Computed values

At the r2SCAN with spin–orbit coupling level, Tutton salt Rb$_{2}$Zn(SO$_{4}$)$_{2}$·6H$_{2}$O shows a r²SCAN energy gap with spin-orbit interaction of 5.60 eV.

According to r2SCAN with spin–orbit coupling, the strontium bismuth gallium selenide Sr$_{2}$BiGaSe$_{5}$ (space group Cmc2$_{1}$, No. 36) has a r²SCAN energy gap with spin-orbit interaction of 1.23 eV.

At the r2SCAN with spin–orbit coupling level, K5PaSe5 (space group C2/m) shows a r²SCAN energy gap with spin-orbit interaction of 1.58 eV.

At the r2SCAN with spin–orbit coupling level, FrPb(CO$_{3}$)F (space group P$\bar{6}$m2, No. 187) shows a r²SCAN energy gap with spin-orbit interaction of 3.32 eV.